With HISS, we obtain for Se_{Te}[0] (site 3 of 7) in Ge4SeSn4Te7 (P1, No. 1) (32-atom supercell) a theoretical maximum bandgap in the neighbourhood of the Fermi energy of 0.610 eV and a theoretical energy gap between occupied and unoccupied states of 0.610 eV. With HSE06, we obtain for NbO5Ta (Cc, No. 9) an a-axis lattice constant of 8.275 Å, a lattice constant b of 6.433 Å and a c-axis length of 7.797 Å.